First-principles data

ZrMoN2 (P-3m1, trigonal), at 7.5 GPa by LDA -> calculated bandgap 0.0 eV
BiSb (P6_3/mmc, hexagonal) by PET-OMat-S (machine-learned potential) -> ΔE relative to P2/m 104.8 meV per atom